First-principles data

Task: estimate the sX-LDA result for trigonal RbLaSnBr6 (P312) (+1% isotropic strain within the (11-20) plane).
Answer: theoretical minimum vertical band gap 3.957 eV

Q: What does DD-RSH-CAM give for orthorhombic NaAgTe (Cmme)?
A: The theoretical minimum vertical band gap is 3.087 eV.